1. Cr2TiV2O10 in Pm: r2SCAN+U max. atomic moment 2.39 μ_B, J_s 0.00 T, min(E_non-FM) − E_FM -8 meV per magnetic atom
2. Au3NbTe4 in Fmm2: perturbation theory (r2SCAN) ε_∞ used in AMSET 12.7
3. stannite CuZn2GaSe4 in I-42m: r2SCAN+rVV10 ρ 5.48 g/cc, energy above the lowest-energy combination of other phases 4 meV/atom, atomisation energy per atom 3.36 eV per atom
4. In16O17 in Cm: DFT-r2SCAN modulus of elasticity in shear 27 GPa, Young's modulus of elasticity 73 GPa